| Formula | Symmetry | System | Method | Remark | Total magnetic moment per atom [μB/atom] |
|---|---|---|---|---|---|
| HfMnIrRh (110) | F-43m, cubic | thickness t = 4.4 Å | HISS | - | 1.2 |
| MnGa12 | Im-3, cubic | - | DFT-PBEsol | - | 0.0 |
| V2CdBr6 | C2/m, monoclinic | atomically thin sheet, thickness of 2 layers | HSE06+D3 | not the ground state | 0.7 |
| Fe7Si (100) | I4/mmm, tetragonal | thickness t = 5.9 Å | DFT-HSE06 | - | 2.4 |
| CaPdMnGe2 | I-4m2 | (100) surface, 4.1 Å film | DFT-PBEsol | - | 0.7 |
| La2Mn2CGe2 (010) | C2/m, monoclinic | thickness t = 10.2 Å | DFT-PBEsol | doubtful | 0.3 |
| CrClBr2 | C2/m | sheet, 2 layers | r2SCAN+rVV10 | - | 0.8 |
| Fe4ZnGa | C2/m | (110) surface, 7.0 Å film | BEEF-vdW | - | 1.6 |
| PdNi6 (11-20) | R-3m, rhombohedral | thickness t = 3.8 Å | DFT-r2SCAN | - | 0.8 |
| NpPd2Si2 | I4/mmm, tetragonal | - | DFT-HSE06 | not the ground state | 0.8 |
| Sr2CaRuO6 | Fm-3m, cubic | - | PBEsol+SOC | not the ground state | 0.2 |
| CoPt6Ni5 (010) | Cmmm, orthorhombic | thickness t = 5.7 Å | DFT-r2SCAN | - | 0.8 |
| ScTiIr | - | (001) surface slab, slab thickness of about 8 Å, indexed in the ordered cell, Sc atoms nearest the surface replaced with La | DFT-r2SCAN | - | 0.2 |
| L12 Fe3Ga (311) | - | thickness t = 4.3 Å | r2SCAN+rVV10 | - | 2.0 |
| Cs2InCrCl6 | Fm-3m | - | DFT-r2SCAN | not the ground state | 0.3 |
| Mn5Ge | - | (100) surface slab, approx. thickness 7 Å, Cu instead of the outermost Mn | HSE12s | - | 2.0 |